DFT results

Task: estimate the DFT (LDA) result for ordered Zr₀.₅Ti₀.₅Si₂ [Pmmn].
Answer: DOS within ~0.4 eV of E_F 0.263 states/eV per atom

Q: What does optB88-vdW give for ordered TiSe₁.₂₅Te₀.₇₅ [Pm]?
A: The DOS within ~0.4 eV of E_F is 0.575 states/eV per atom.

Task: estimate the DFT (r2SCAN) result for Ta4WS8 [P-3m1].
Answer: DOS within ~0.4 eV of E_F 0.447 states/eV per atom

Q: What does DFT (PBE) give for HfZr2N3 [C2/m]?
A: The DOS within ~0.4 eV of E_F is 0.321 states/eV per atom and the relative energy vs. P2/m ordering is -2.243 meV per atom.

Q: What does DFT (PBE) give for thiospinel cobalt(II,III) sulfide ((110)-plane biaxial strain: +1.5%, cell clamped out of plane)?
A: The DOS within ~0.4 eV of E_F is 0.704 states/eV per atom and the ⟨σ_∥⟩ (tension positive) is 4.223 GPa.

Q: What does PBE+D3(BJ) give for ordered Zr₀.₅Ti₀.₅SeS [P3m1] (ε_biax = -0.5% in the (0001) plane)?
A: The DOS within ~0.4 eV of E_F is 0.238 states/eV per atom, the strain energy E_s is 0.507 meV per atom and the ⟨σ_∥⟩ (tension positive) is -0.717 GPa.

Q: What does SCAN give for Ba2LaFe3O9 [P-3m1]?
A: The DOS within ~0.4 eV of E_F is 0.223 states/eV per atom, the spin polarization around the Fermi energy is -12.61 % and the largest on-site spin moment is 3.429 Bohr magnetons.

Q: What does DFT (PBEsol) give for Hf₅WCN₅ [P3m1] (external pressure of 8 GPa)?
A: The DOS within ~0.4 eV of E_F is 0.333 states/eV per atom.